O vacancy with 2 neighboring O replaced by 2 N, near the a-HfO2/a-In2O3 interface, 1.3 Å into the a-In2O3 from interface 1
functional: TASK
remark: one site in one model; the glass itself may hold the carrier; the defect moves or rebonds away from this site; an unsure charge correction; the same calculation in HSE06 missed its lab check
thermodynamic transition level ε(+6/+5) relative to the valence band maximum of amorphous In2O3: 1.06 eV
thermodynamic transition level ε(+5/+2) relative to the valence band maximum of amorphous In2O3: 1.17 eV